[BLYP+D3] ordered Mg0.25Zn0.75O (Pmm2, No. 25), biaxially strained by +1.5% in the (001) plane: electron effective mass = 0.22 m_e
[PET-OMat-S (machine-learned potential)] Cr2OSe (R-3m, No. 166) (remark: not the ground state): volume = 15.3 Å³/atom
[DFT (PBE)] ordered TaAs0.5P0.5 (Imm2, No. 44): longest distance from As to its first shell of neighbours = 2.623 Å
[HSEsol] Si, 2D sheet: computed band gap = 0.00 eV